| crystal | symmetry | theory | average volume per atom [Å³/atom] |
|---|---|---|---|
| Zr3TaRu4B8 | Pm | r2SCAN | 11.2 |
| NaZnBi6 | R-3 | r2SCAN | 34.7 |
| PbInTiS4 | Pnma | r2SCAN | 21.1 |
| Ta2NbO8 | P1 | r2SCAN | 13.3 |
| CrMn2Pd | Pmma | r2SCAN | 14.5 |
| Hf2SnO6 | Pbcn | r2SCAN+rVV10 | 12.0 |
| ZrTi2N4 | C2/m | r2SCAN | 11.7 |
| Fe3ReO8 | P1 | HSE06 | 16.7 |
| SrNiHf2O6 | Pmma | r2SCAN+U | 12.9 |
| BaLaMnF7 | Pna21 | r2SCAN+U | 14.5 |
| V2OS3 | C2/m | r2SCAN+rVV10 | 16.1 |
| WAsO4 | P-1 | r2SCAN+rVV10 | 14.6 |
| LaTaCuSi | P4/nmm | r2SCAN | 20.3 |
| ZnPtCrO3 | P1 | r2SCAN+U | 11.3 |
| MnRu2Se5 | Cmc21 | r2SCAN+rVV10 | 18.0 |
| LaCr2Si2 | I4/mmm | r2SCAN | 18.7 |
| HfAgSn2 | P4/nmm | r2SCAN | 21.3 |
| Fe3(PO4)(OH)6·3H2O | Cmc21 | r2SCAN+U+rVV10 | 8.8 |
| FeRuP3 | C2221 | r2SCAN+rVV10 | 14.3 |
| Y2CoSe4 | Fd-3m | r2SCAN+rVV10 | 26.3 |
| PbInTe | R-3m | optB86b-vdW | 38.1 |
| Co2NiGa3 | P-3m1 | r2SCAN | 11.8 |
| NaCo3Ru4O12 | Im-3 | r2SCAN | 10.1 |
| Bi2MnO4 | P21/c | r2SCAN | 16.0 |
| ScTa3 | Fm-3m | r2SCAN | 18.9 |
| Ti2Nb7WSe14S2 | P-6m2 | r2SCAN+rVV10 | 20.5 |
| Sr2C3 | C2/m | r2SCAN | 17.4 |
| MnThN3 | Pm-3m | PBEsol | 10.7 |
| NiFeHTeO6 | P21 | r2SCAN+U | 9.9 |
| Ca3Co3Fe2O12 | Ia-3d | r2SCAN+U | 11.7 |
| CoRhZrTe6 | Pm | r2SCAN+rVV10 | 25.5 |
| stannite Cu2CdGeTe4 | - | r2SCAN+rVV10 | 28.2 |